Calculated properties

K<sub>3</sub>CaHAs<sub>2</sub>O<sub>8</sub> (C2/m) by r2SCAN + spin-orbit coupling -> VB spin splitting 0.00 meV, coefficient α of the SOC-induced valence-band spin splitting 0.00 eV Å, conduction-band spin splitting 0.00 meV, SOC-induced spin-splitting parameter α (conduction band) 0.00 eV Å
C24H18Cu2I2N4O3 (C2) by r2SCAN + spin-orbit coupling -> VB spin splitting 9 meV, conduction-band spin splitting 0.00 meV
KSbBr2F4 (P42/m) by r2SCAN + spin-orbit coupling -> VB spin splitting 0.00 meV, coefficient α of the SOC-induced valence-band spin splitting 0.00 eV Å, conduction-band spin splitting 0.00 meV, SOC-induced spin-splitting parameter α (conduction band) 0.00 eV Å
BaLa<sub>2</sub>F<sub>8</sub> (C2/m) by r2SCAN + spin-orbit coupling -> VB spin splitting 0.00 meV, coefficient α of the SOC-induced valence-band spin splitting 0.00 eV Å, conduction-band spin splitting 0.00 meV, SOC-induced spin-splitting parameter α (conduction band) 0.00 eV Å
skutterudite CeFe4P12 by r2SCAN + spin-orbit coupling -> VB spin splitting 0.00 meV, coefficient α of the SOC-induced valence-band spin splitting 0.00 eV Å, conduction-band spin splitting 0.00 meV, SOC-induced spin-splitting parameter α (conduction band) 0.00 eV Å
Pb<sub>3</sub>Mg<sub>3</sub>(TeO<sub>6</sub>)(PO<sub>4</sub>)<sub>2</sub> (P321) by r2SCAN + spin-orbit coupling -> VB spin splitting 24 meV, conduction-band spin splitting 2 meV, SOC-induced spin-splitting parameter α (conduction band) 0.12 eV Å
YBiF<sub>6</sub> (Fm-3m) by r2SCAN + spin-orbit coupling -> VB spin splitting 0.00 meV, coefficient α of the SOC-induced valence-band spin splitting 0.00 eV Å, conduction-band spin splitting 0.00 meV, SOC-induced spin-splitting parameter α (conduction band) 0.00 eV Å
Cs2ZnGeS4 (Fddd) by r2SCAN + spin-orbit coupling -> VB spin splitting 0.00 meV, coefficient α of the SOC-induced valence-band spin splitting 0.00 eV Å, conduction-band spin splitting 0.00 meV, SOC-induced spin-splitting parameter α (conduction band) 0.00 eV Å
Cs<sub>3</sub>ScV<sub>2</sub>O<sub>8</sub> (P-3m1) by r2SCAN + spin-orbit coupling -> VB spin splitting 0.00 meV, coefficient α of the SOC-induced valence-band spin splitting 0.00 eV Å, conduction-band spin splitting 0.00 meV, SOC-induced spin-splitting parameter α (conduction band) 0.00 eV Å
ordered K<sub>2</sub>Se<sub>0.8</sub>S<sub>0.2</sub> (I4/m) by r2SCAN + spin-orbit coupling -> VB spin splitting 0.00 meV, coefficient α of the SOC-induced valence-band spin splitting 0.00 eV Å, conduction-band spin splitting 0.00 meV, SOC-induced spin-splitting parameter α (conduction band) 0.00 eV Å
BiMg2RhO6 (R3) by r2SCAN + spin-orbit coupling -> VB spin splitting 69 meV, conduction-band spin splitting 0.00 meV, SOC-induced spin-splitting parameter α (conduction band) 0.14 eV Å
LaTiNbO<sub>6</sub> (Pna2<sub>1</sub>) by r2SCAN + spin-orbit coupling -> VB spin splitting 5 meV, conduction-band spin splitting 0.00 meV
C<sub>5</sub>H<sub>4</sub>N<sub>2</sub>O<sub>4</sub>Zn (P2<sub>1</sub>/c) by r2SCAN + spin-orbit coupling -> VB spin splitting 0.00 meV, coefficient α of the SOC-induced valence-band spin splitting 0.00 eV Å, conduction-band spin splitting 0.00 meV, SOC-induced spin-splitting parameter α (conduction band) 0.00 eV Å
C<sub>14</sub>H<sub>14</sub>BrNO<sub>5</sub> (P2<sub>1</sub>) by r2SCAN + spin-orbit coupling -> VB spin splitting 0.00 meV, conduction-band spin splitting 0.00 meV
LaY2TaO7 (Cmcm) by r2SCAN + spin-orbit coupling -> VB spin splitting 0.00 meV, coefficient α of the SOC-induced valence-band spin splitting 0.00 eV Å, conduction-band spin splitting 0.00 meV, SOC-induced spin-splitting parameter α (conduction band) 0.00 eV Å
RuSiON<sub>5</sub>H<sub>12</sub>F<sub>7</sub> (Pc) by r2SCAN + spin-orbit coupling -> VB spin splitting 0.00 meV, conduction-band spin splitting 8 meV
BaIn<sub>2</sub>Te<sub>2</sub>S<sub>2</sub> (Cccm) by r2SCAN + spin-orbit coupling -> VB spin splitting 0.00 meV, coefficient α of the SOC-induced valence-band spin splitting 0.00 eV Å, conduction-band spin splitting 0.00 meV, SOC-induced spin-splitting parameter α (conduction band) 0.00 eV Å
RbAu(SeO<sub>4</sub>)<sub>2</sub> (P-1) by r2SCAN + spin-orbit coupling -> VB spin splitting 0.00 meV, coefficient α of the SOC-induced valence-band spin splitting 0.00 eV Å, conduction-band spin splitting 0.00 meV, SOC-induced spin-splitting parameter α (conduction band) 0.00 eV Å
NaPb2NpO6 (P21/c) by r2SCAN + spin-orbit coupling -> VB spin splitting 0.00 meV, coefficient α of the SOC-induced valence-band spin splitting 0.00 eV Å, conduction-band spin splitting 0.00 meV, SOC-induced spin-splitting parameter α (conduction band) 0.00 eV Å
Ba<sub>2</sub>CaGa<sub>2</sub>As<sub>4</sub> (C2/m) by r2SCAN + spin-orbit coupling -> VB spin splitting 0.00 meV, coefficient α of the SOC-induced valence-band spin splitting 0.00 eV Å, conduction-band spin splitting 0.00 meV, SOC-induced spin-splitting parameter α (conduction band) 0.00 eV Å
C<sub>2</sub>H<sub>6</sub>N<sub>6</sub>O<sub>2</sub> (Cc) by r2SCAN + spin-orbit coupling -> VB spin splitting 0.00 meV, conduction-band spin splitting 0.00 meV
potassium dichloroiodate(I) (P2<sub>1</sub>/c) by r2SCAN + spin-orbit coupling -> VB spin splitting 0.00 meV, coefficient α of the SOC-induced valence-band spin splitting 0.00 eV Å, conduction-band spin splitting 0.00 meV, SOC-induced spin-splitting parameter α (conduction band) 0.00 eV Å
SrCaZn<sub>2</sub>As<sub>3</sub> (C2/m) by r2SCAN + spin-orbit coupling -> VB spin splitting 0.00 meV, coefficient α of the SOC-induced valence-band spin splitting 0.00 eV Å, conduction-band spin splitting 0.00 meV, SOC-induced spin-splitting parameter α (conduction band) 0.00 eV Å
C<sub>14</sub>H<sub>18</sub>O<sub>3</sub> (P2<sub>1</sub>) by r2SCAN + spin-orbit coupling -> VB spin splitting 0.00 meV, conduction-band spin splitting 0.00 meV